DFT results

crystal & symmetry & method & electronic DOS in a window of about ±0.4 eV centered on the Fermi energy [states/eV per atom] \\
\hline
BaCoIrAs$_{2}$ & F222 & PBEsol+SOC & 0.676 \\